An O atom (bonded to 3 In; 3.23 Å from the defect) at an O vacancy holding one H (charge -1; as H on metal; the missing O was bonded to 2 In, 1 Ga and 1 Zn; nearest metals Zn at 2.1 Å, Ga at 2.2 Å, In at 2.6 Å, Ga at 3.2 Å and In at 3.2 Å) in underdense amorphous InGaZnO4 of density 4.75 g/cm³ was studied in LAK on r2SCAN geometries (remark: such values missed their lab check; a learned potential made the glass; it may ionize in a larger cell; metals trap two of the electrons, and in HSE06 such forms are almost never as stable as charge +1; includes a lasting rearrangement of the glass), where its oxygen-17 quadrupolar coupling C_Q equals 4.56 MHz.